Calculated properties

Q: What does HISS give for Hf10MoGe5 [Amm2] (far pair) (remark: doubtful: it includes the strain energy of another functional's geometry)?
A: The pair interaction energy (negative = attractive) is 0.462 eV.

Q: What does r2SCAN+D3(BJ) give for monoclinic Ga2Al5SiP2Sb6 [Cm] (small pair separation) (remark: doubtful: it includes the strain energy of another functional's geometry)?
A: The pair interaction energy (negative = attractive) is -0.371 eV.

Q: What does vdW-DF2 give for Ca6Mg3Cu10Au2Ga9 [C222] (close pair) (remark: doubtful: it includes the strain energy of another functional's geometry)?
A: The pair interaction energy (negative = attractive) is -0.006 eV.

Q: What does SCAN+rVV10 give for triclinic Pb4Hf2Ti2SeO11 [P1] (pair arrangement: intermediate) (remark: doubtful: it includes the strain energy of another functional's geometry)?
A: The pair interaction energy (negative = attractive) is -1.079 eV.

Task: estimate the WC result for K8BC7 [C222] (close pair) (remark: doubtful: it includes the strain energy of another functional's geometry).
Answer: pair interaction energy (negative = attractive) -0.725 eV

Q: What does MACE-MPA-0 (machine-learned potential) give for Ga9TeSe5S3 [P31m] (close pair) (remark: doubtful: it includes the strain energy of another functional's geometry)?
A: The pair interaction energy (negative = attractive) is 0.045 eV.

Task: estimate the HSE06 hybrid DFT result for monoclinic Hg3Zn12S3As2Se10 [Cm] (distant pair) (remark: doubtful: it includes the strain energy of another functional's geometry).
Answer: pair interaction energy (negative = attractive) -0.276 eV

Q: What does SOGGA11 give for Ag4Cu2Al7In [Cm] (far pair) (remark: doubtful: it includes the strain energy of another functional's geometry)?
A: The pair interaction energy (negative = attractive) is -0.139 eV.

Task: estimate the r2SCAN meta-GGA result for Fe25Ir2 [I4/mmm] (middle pair) (remark: doubtful: it includes the strain energy of another functional's geometry).
Answer: pair interaction energy (negative = attractive) 11.11 eV

Q: What does CHGNet 0.3.0 (machine-learned potential) give for NaZn7O8 [Fmm2] (close pair)?
A: The pair interaction energy (negative = attractive) is 0.796 eV.

Task: estimate the SOGGA result for tetragonal BaSr5TiO8 [P4/mmm] (pair arrangement: intermediate).
Answer: pair interaction energy (negative = attractive) -0.006 eV

Q: What does OFR2 give for tetragonal Sr4Mg2In6Al7Cd [P-42m] (distant pair) (remark: doubtful: it includes the strain energy of another functional's geometry)?
A: The pair interaction energy (negative = attractive) is 0.093 eV.

Q: What does HSE06 hybrid DFT give for rhombohedral Fe5AgGe2 [R3m] (small pair separation) (remark: doubtful: it includes the strain energy of another functional's geometry)?
A: The pair interaction energy (negative = attractive) is 0.769 eV.

Q: What does r2SCAN+rVV10 give for triclinic La3NiInSbS6 [P1] (small pair separation) (remark: not the ground state; doubtful: the reference from which the result counts may be unsound)?
A: The pair interaction energy (negative = attractive) is -2.578 eV.

Q: What does SevenNet-l3i5 (machine-learned potential) give for orthorhombic Ni11AsSi4 [Amm2] (small pair separation)?
A: The pair interaction energy (negative = attractive) is 0.014 eV.

Task: estimate the HSE06 hybrid DFT result for rhombohedral Ga4Al4ON7 [R3m] (pair arrangement: intermediate) (remark: doubtful: it includes the strain energy of another functional's geometry).
Answer: pair interaction energy (negative = attractive) 0.246 eV

Task: estimate the DFT-LDA result for Sb12Se2Te21 [P1] (close pair) (remark: doubtful: it includes the strain energy of another functional's geometry).
Answer: pair interaction energy (negative = attractive) -0.468 eV

Task: estimate the DFT (PBEsol) result for monoclinic Y4Zn2Ge2AsN7 [Pm] (distant pair).
Answer: pair interaction energy (negative = attractive) 1.136 eV

Task: estimate the HSE06 hybrid DFT result for monoclinic Mg2Nb16C9 [C2/m] (pair arrangement: intermediate) (remark: doubtful: it includes the strain energy of another functional's geometry).
Answer: pair interaction energy (negative = attractive) -0.221 eV

Task: estimate the DFT-LDA result for monoclinic Ca3Mn6S2I16 [C2/m] (small pair separation) (remark: doubtful: it includes the strain energy of another functional's geometry).
Answer: pair interaction energy (negative = attractive) -0.468 eV

Task: estimate the DFT (PBEsol) result for Ag4Hg2Ge2PS7 [C2] (middle pair).
Answer: pair interaction energy (negative = attractive) 0.018 eV

Task: estimate the BEEF-vdW result for rhombohedral ordered In3Se3.5S0.5 [R-3m] (pair arrangement: intermediate) (remark: doubtful: it includes the strain energy of another functional's geometry).
Answer: pair interaction energy (negative = attractive) -0.020 eV

Task: estimate the HSE06 hybrid DFT result for monoclinic Li5PbNb2O8 [P2] (pair arrangement: intermediate) (remark: doubtful: it includes the strain energy of another functional's geometry).
Answer: pair interaction energy (negative = attractive) -0.525 eV

Task: estimate the r2SCAN meta-GGA result for triclinic InGa5AlSb7 [P1] (pair arrangement: intermediate).
Answer: pair interaction energy (negative = attractive) -0.048 eV